Computed values

When ScAl3O6 (Cm) (biaxially strained by +3.6% in the (100) plane) is calculated with DFT (r2SCAN), the longest distance from Al to its first shell of neighbours is 2.123 Å and the strain normal to the (100) plane is -3.707 %.